Simulation summary

## HfOBr2 (space group Immm)
r2SCAN results
optical dielectric constant calculated with r2SCAN: 3.90